Calculated properties

formula  space group  system  theory  surface energy [J/m²]
K₂B₁₂F₁₂  C2/c  (011) surface plane, F (out of B₂F) termination above half a plane of F, F (out of 3 F), B, B, BF, F, 2 F (out of 3 F), half a plane of F, 2 B (out of B₂F) and BF  r²SCAN  0.15